DFT results

We ran DD-PBE0 on r2SCAN geometries on Sr interstitial in a-La<sub>2</sub>O<sub>3</sub> (charge q = +2, average of all cells) (remark: not checked against measurements; a learned potential made the glass; a saddle is unconfirmed; the glass settles at the lowest site, which raises the barrier) and found that its barrier to migrate 10 Å from its lowest site is 6.69 eV. When an additional Ni atom in F-doped silica glass (SiOF) with 7% F (charge q = 0, average of all cells) is calculated with DFT-r2SCAN (remark: not checked against measurements; the glass is a bond-switching model), the barrier to migrate 10 Å from its lowest site is 1.17 eV. We ran r2SCAN+rVV10 on r2SCAN geometries on Ca interstitial in a-Al<sub>3</sub>O<sub>3</sub>N (charge q = +2, average of all cells) (remark: not checked against measurements; a learned potential made the glass; the glass settles at the lowest site, which raises the barrier) and found that its barrier to migrate 10 Å from its lowest site is 3.04 eV. We ran DFT-r2SCAN on Rh interstitial in a-GeO<sub>2</sub> (charge q = +1, average of all cells) (remark: not checked against measurements; a learned potential made the glass) and found that its barrier to migrate 10 Å from its lowest site is 1.40 eV. When a-SiO<sub>2</sub> with one OH per six Si and one extra Cu atom (charge q = +1, average of all cells) is calculated with DD-PBE0 on r2SCAN geometries (remark: not checked against measurements; the glass is a bond-switching model), the barrier to migrate 10 Å from its lowest site is 0.75 eV. We ran r2SCAN+rVV10 on r2SCAN geometries on Ga interstitial in a-La<sub>2</sub>O<sub>3</sub> (charge q = +3, average of all cells) (remark: not checked against measurements; a learned potential made the glass) and found that its barrier to migrate 10 Å from its lowest site is 3.26 eV. When Mo interstitial in a-Na<sub>2</sub>Si<sub>2</sub>O<sub>5</sub> (charge q = 0, average of all cells) is calculated with DFT-r2SCAN (remark: not checked against measurements; a learned potential made the glass; a lower path may be missing; a saddle is unconfirmed; an electronic state is unsure), the barrier to migrate 10 Å from its lowest site is 3.87 eV. We ran PBEsol on r2SCAN geometries on W interstitial in a-HfAl<sub>2</sub>O<sub>5</sub> (charge q = +4, average of all cells) (remark: not checked against measurements; a learned potential made the glass; a saddle is unconfirmed; a lower path may be missing) and found that its barrier to migrate 10 Å from its lowest site is 6.17 eV. When Ag interstitial in a-GeSe<sub>2</sub> (charge q = +1, average of all cells) is calculated with r2SCAN+rVV10 on r2SCAN geometries (remark: not checked against measurements; a learned potential made the glass; the guest binds to a flaw of the glass in some cells), the barrier to migrate 10 Å from its lowest site is 0.61 eV. We ran PBEsol on r2SCAN geometries on Ru interstitial in a-CaMgSi<sub>2</sub>O<sub>6</sub> (charge q = +2, average of all cells) (remark: not checked against measurements; a learned potential made the glass; a lower path may be missing) and found that its barrier to migrate 10 Å from its lowest site is 2.59 eV. We ran DD-PBE0 on r2SCAN geometries on a single Nb atom inserted into an amorphous SiN:H network with 20 at.% H (charge q = 0, average of all cells) (remark: not checked against measurements; the glass is a bond-switching model; a lower path may be missing) and found that its barrier to migrate 10 Å from its lowest site is 3.91 eV. We ran PBEsol on r2SCAN geometries on Sn interstitial in a-Zr<sub>2</sub>Al<sub>2</sub>O<sub>7</sub> (charge q = +2, average of all cells) (remark: not checked against measurements; a learned potential made the glass; a lower path may be missing) and found that its barrier to migrate 10 Å from its lowest site is 3.89 eV. We ran PBEsol on r2SCAN geometries on Zn interstitial in a-ZrSiO<sub>4</sub> (charge q = +2, average of all cells) (remark: not checked against measurements; a learned potential made the glass) and found that its barrier to migrate 10 Å from its lowest site is 1.61 eV. We ran DD-PBE0 on r2SCAN geometries on Mg interstitial in a-WO<sub>3</sub> (charge q = +2, average of all cells) (remark: not checked against measurements; a learned potential made the glass; a saddle is unconfirmed) and found that its barrier to migrate 10 Å from its lowest site is 1.99 eV. We ran r2SCAN+rVV10 on r2SCAN geometries on an extra Al atom in amorphous Ge2As3Se5 (charge +1, mean over cells) (remark: not checked against measurements; a learned potential made the glass; a saddle is unconfirmed; the guest binds to a flaw of the glass in some cells; a lower path may be missing) and found that its barrier to migrate 10 Å from its lowest site is 2.62 eV. When Ge interstitial in a-TiO<sub>2</sub> (charge q = +4, average of all cells) is calculated with r2SCAN+rVV10 on r2SCAN geometries (remark: not checked against measurements; a learned potential made the glass; a lower path may be missing), the barrier to migrate 10 Å from its lowest site is 2.88 eV. We ran DFT-r2SCAN on K interstitial in a-Y<sub>2</sub>O<sub>3</sub> (charge q = +1, average of all cells) (remark: not checked against measurements; a learned potential made the glass) and found that its barrier to migrate 10 Å from its lowest site is 3.09 eV. We ran r2SCAN+rVV10 on r2SCAN geometries on an extra Co atom in amorphous LaAlO3 (charge +2, mean over cells) (remark: not checked against measurements; a learned potential made the glass; a lower path may be missing) and found that its barrier to migrate 10 Å from its lowest site is 2.41 eV.